Computed values

formula  symmetry  method  remark  hole mass (harmonic mean over directions) [m_e]
K4H3Br  Pmmm, no. 47  r2SCAN  doubtful  3.393
LuYLa2O6  P21/c, no. 14  PBEsol  doubtful  1.050